DFT results

PW91 predicts that ordered PbTe0.25S0.75 [Pm-3m, No. 221] (remark: doubtful: the cell and its end members may not have kept one structure) has an energy of mixing from PbTe and PbS in the Fm-3m structure of 69.15 meV/atom.

PW91 predicts that ordered PbTe0.5S0.5 [P4/mmm, No. 123] has an energy of mixing from PbTe and PbS in the Fm-3m structure of 82.55 meV/atom.